Calculated properties

crystal	functional	remark	log10(k_des/s⁻¹) at 200 °C	log10(k_des/s⁻¹) at 300 °C	log10(k_des/s⁻¹) at 400 °C
cyclo-CH2CH2CH2CH2CH2CH2 adsorption structure on Mo(110)	detailed balance with unit sticking on optB88-vdW//rev-vdW-DF2	the same calculation in rev-vdW-DF2 missed its lab check on binding energies	7.6	8.9	9.7